Computed values

At the DFT-r2SCAN level, Mg2Rh12P7 in P-6 shows a formation energy of -0.81 eV per atom.
According to DFT-r2SCAN, Am1 H6 N3 Rb1 in C2/c, #15 has a formation energy of -0.49 eV per atom.